ZnIr4Mn2Mg [P4/mmm] | r²SCAN | modulus of rigidity: 105 GPa | tensile modulus: 270 GPa
CrBa2O4 [Pnma], double counting: following, kelvin: 600 | PBEsol+DMFT at 600 K | proportion of states on the magnetic ions at that gap's poorer edge: 68 %
rock-salt TiC [Fm-3m] | PBE | crystallographic density D_x: 4.89 g/cm3 | energy above the convex hull of competing phases: -32 meV/atom | atomisation energy per atom: 7.40 eV/atom | electronic DOS g(E_F): 0.14 per eV per atom; vs experiment: density 4.93 g/cm³ (face-centred cubic, 298 K), cohesive energy 7.15 eV per atom (NaCl type)
La2Te [I4/mmm] | r2SCAN+rVV10 | crystallographic density D_x: 7.07 g/cm3 | atomisation energy per atom: 4.89 eV/atom | electronic DOS g(E_F): 0.879 per eV per atom
KSrCl3 [Pnma] | r²SCAN | crystallographic density D_x: 2.44 g/cm3 | energy above the convex hull of competing phases: 24 meV/atom | atomisation energy per atom: 3.90 eV/atom
NbYKRbO5 [P4/nmm] | r²SCAN | total magnetic moment per atom: 0.00 μB/atom
SnMn4Sb3 [P-6m2] | r²SCAN | total magnetic moment per atom: 1.81 μB/atom
NbTeCl3 [P-1] | r2SCAN+rVV10 | total magnetic moment per atom: 0.00 μB/atom
AuTlS2 [P21/c] | r2SCAN+rVV10 | theoretical band gap: 0.46 eV
GaNi8Cr [P4/m] | r2SCAN+rVV10 | volume per atom: 10.8 Å^3/atom
Co3Sr3O8 [P-3m1] | r2SCAN+U | ΔH_f: -1.97 eV/atom
YC7I2 [C2/m] | r2SCAN+rVV10 | volume per atom: 17.4 Å^3/atom